First-principles data

At the r2SCAN+rVV10 level, CoBrF (Pmn21) shows a net magnetization of 0.00 μB per atom.
According to r2SCAN+rVV10, Ti2Ni3Bi3 (Cc) has an atomic volume of 19.9 Å^3/atom.